When lutetium scandium indium fluoride (LuScInF₇) (No. 71) is calculated with HSE06 (remark: doubtful: it includes the strain energy of another functional's geometry), the mixing energy relative to Sc₂InF₇ and Lu₂InF₇ in the Cmmm structure is 1.338 meV per atom. We ran HSE06 on lutetium scandium indium fluoride (Lu₃ScIn₂F₁₄) (No. 44) (remark: doubtful: it includes the strain energy of another functional's geometry) and found that its mixing energy relative to Sc₂InF₇ and Lu₂InF₇ in the Cmmm structure is 2.998 meV per atom.